titanium trialuminide [I4/mmm], S bound to the Ti vacancy
functional: PBEsol on rescaled r²SCAN geometries
remark: not checked against measurements
log10 of the vacancy concentration per host atom required to trap 50% of the S at 100 °C: -36.5
log10 of the vacancy concentration per host atom required to trap 50% of the S at 400 °C: -20.9
log10 of the vacancy concentration per host atom required to trap 50% of the S at 800 °C: -13.7

dimolybdenum carbide [Pbcn], S bound to the Mo vacancy
functional: r²SCAN+rVV10 on rescaled r²SCAN geometries
remark: not checked against measurements; the lowest interstitial has a host atom off its site, which may take a high barrier to reach; in the undisturbed crystal it would dissolve less, bind to vacancies more strongly and perhaps move faster
log10 of the vacancy concentration per host atom required to trap 50% of the S at 100 °C: -40.7
log10 of the vacancy concentration per host atom required to trap 50% of the S at 400 °C: -22.7
log10 of the vacancy concentration per host atom required to trap 50% of the S at 800 °C: -14.3